Calculated properties

PET-OMat-S (machine-learned potential) run on S₆SbTa₃Te₅W₃ (Cm, No. 8), large pair separation (remark: doubtful: it includes the strain energy of another functional's geometry) finished: pair association energy (negative favors association) = -0.127 eV
rSCAN run on BC₅Mo₂Si₂Ta₂ (Cm, No. 8), small pair separation (remark: doubtful: it includes the strain energy of another functional's geometry) finished: pair association energy (negative favors association) = -5.819 eV
PET-OMat-S (machine-learned potential) run on Na9Li6Mg (Pm-3m), far pair (remark: doubtful: the cells may differ in a second way, such as a distortion that only some of them made, so their differences needn't come from the stated change) finished: pair association energy (negative favors association) = 0.014 eV
DFT-PBEsol run on Pd7SiAl8 (I4/mmm), close pair (remark: doubtful) finished: pair association energy (negative favors association) = 0.407 eV
DFT-r2SCAN run on Ag₄Sr₉YZn₂ (Cm, No. 8), intermediate pair (remark: doubtful: the cell, or its vacuum, may be too small for this result) finished: pair association energy (negative favors association) = 0.102 eV
DFT-r2SCAN run on Mn₇N₈Ru (Fmmm, No. 69), small pair separation (remark: not the ground state; doubtful) finished: pair association energy (negative favors association) = -0.023 eV
PET-MAD-S 1.6 (machine-learned potential) run on C₇Nb₂PSi₂Ta₄ (Pm, No. 6), small pair separation (remark: doubtful: the cells may differ in a second way, such as a distortion that only some of them made, so their differences needn't come from the stated change) finished: pair association energy (negative favors association) = -3.166 eV
CHGNet 0.3.0 (machine-learned potential) run on Al₄O₁₁SSc₄ (P1, No. 1), intermediate pair finished: pair association energy (negative favors association) = -0.366 eV
HSE12s run on BaNb6ZnO9 (Cm), close pair (remark: doubtful: it includes the strain energy of another functional's geometry) finished: pair association energy (negative favors association) = -0.770 eV
r2SCAN+SOC run on Sr9Al8SnSi18 (C2/m), far pair (remark: doubtful: it includes the strain energy of another functional's geometry) finished: pair association energy (negative favors association) = 0.105 eV
r2SCAN+rVV10 run on Al₅Ca₄NiO₁₃ (P-42c, No. 112), intermediate pair (remark: doubtful: the cell, or its vacuum, may be too small for this result) finished: pair association energy (negative favors association) = 0.019 eV
r2SCAN-L run on Cd₄GaP₇ (P1, No. 1), small pair separation (remark: doubtful: it includes the strain energy of another functional's geometry) finished: pair association energy (negative favors association) = 0.006 eV
MACE-MPA-0 (machine-learned potential) run on CdS₁₀Te₆Zn₁₅ (Cm, No. 8), small pair separation finished: pair association energy (negative favors association) = -0.022 eV
DFT-HSE06 run on Pd₇SeTe₈ (P3m1, No. 156), small pair separation (remark: doubtful: it includes the strain energy of another functional's geometry) finished: pair association energy (negative favors association) = -0.208 eV
DFT (LDA) run on Mo₆PS₇Sr (P1, No. 1), small pair separation (remark: doubtful: it includes the strain energy of another functional's geometry) finished: pair association energy (negative favors association) = -1.117 eV
BEEF-vdW run on As₇Cu₆PbPt₂Sr₄ (Cm, No. 8), intermediate pair (remark: doubtful: it includes the strain energy of another functional's geometry) finished: pair association energy (negative favors association) = -0.106 eV
DFT-HSE06 run on Hg₆S₅Se₃TeZn₃ (P1, No. 1), intermediate pair (remark: doubtful: the reference from which the result counts may be unsound) finished: pair association energy (negative favors association) = -0.041 eV
r2SCAN+D3(BJ)-ATM run on Ga8BiSe7 (Aem2), far pair (remark: doubtful: the cell, or its vacuum, may be too small for this result) finished: pair association energy (negative favors association) = -0.035 eV
DFT-PBEsol run on Nb2Sb12Te21 (R-3), far pair (remark: doubtful: it includes the strain energy of another functional's geometry) finished: pair association energy (negative favors association) = 0.082 eV
r2SCAN+SOC run on As₂In₆P₅Zn (C2, No. 5), small pair separation (remark: doubtful: it includes the strain energy of another functional's geometry) finished: pair association energy (negative favors association) = 0.121 eV
PET-MAD-S 1.6 (machine-learned potential) run on In₇P₈Y (Fmmm, No. 69), small pair separation finished: pair association energy (negative favors association) = -0.138 eV
DFT-HSE06 run on As₂Hf₆N₁₀Sc₉ (Cm, No. 8), small pair separation (remark: doubtful: it includes the strain energy of another functional's geometry) finished: pair association energy (negative favors association) = -1.503 eV
WC run on O₈Sr₇Ta (Fmm2, No. 42), small pair separation (remark: doubtful: it includes the strain energy of another functional's geometry) finished: pair association energy (negative favors association) = -0.741 eV
DFT-r2SCAN run on Mg7CdGe4O16 (Cmm2), close pair finished: pair association energy (negative favors association) = -0.095 eV